Calculated properties

According to a mean-field microkinetic model on RPBE//rev-vdW-DF2 (worse than guessing on published processes), thermal ALD of PtSi on Si-terminated PtSi(011) (axes b < a < c) from Pt(CH3)2(cod), then SiH3N(CH3)2 (doses: 10 Pa for 2 s then 100 Pa for 10 s, with 5 s purges, cod: 1,5-cyclooctadiene) (remark: this model missed its lab check; growth from the precursor alone may be false; the model has no sink for the precursor's carbon, so any that stays limits growth; saturation is unsure, as dense layers rebuild the surface; no growth of PtSi, with solid SiC favoured; that may be false, as this functional puts deposition too far uphill) has a net Pt deposition per ALD cycle at 100 °C of 0.00 atoms/nm² and a net Si deposition per ALD cycle at 100 °C of 0.00 atoms/nm².